Computed values

a-InGaZnO4, O atom (of those within 4 Å) whose 1s level changes most at an O vacancy (charge 0); LAK with a full core hole on r²SCAN geometries (remark: such values missed their lab check; a learned potential made the glass; some sites may ionize in a larger cell; some sites include a lasting rearrangement of the glass); shift of the onset of the O K-edge absorption (relative to the same atom without the defect, mean over the 3 sites where it's bonded to 2 In and 2 Zn) -0.12 eV; shift of the onset of the O K-edge absorption (relative to the same atom without the defect, mean over the 3 sites where it's bonded to 3 In and 1 Ga) -0.41 eV; shift of the onset of the O K-edge absorption (relative to the same atom without the defect, mean over the 4 sites where it's bonded to 1 In and 2 Ga) -0.68 eV; shift of the onset of the O K-edge absorption (relative to the same atom without the defect, mean over the 7 sites where it's bonded to 1 In, 1 Ga and 1 Zn) -0.29 eV; shift of the onset of the O K-edge absorption (relative to the same atom without the defect, mean over the 5 sites where it's bonded to 1 In, 1 Ga and 2 Zn) -0.13 eV; shift of the onset of the O K-edge absorption (relative to the same atom without the defect, mean over the 4 sites where it's bonded to 1 In and 3 Zn) -0.19 eV
OH adsorbed on amorphous SiO2 with 2.1 OSiMe3 and 2.1 OH per nm², coverage 0.69 per nm², intact; rev-vdW-DF2//r²SCAN+rVV10 (remark: not checked against measurements; distant slab atoms move, so it may depend on the cell's size; one small patch, and a learned potential made the glass; the surface is metastable, as it has a lower form); adsorption energy (negative if bound) -0.81 eV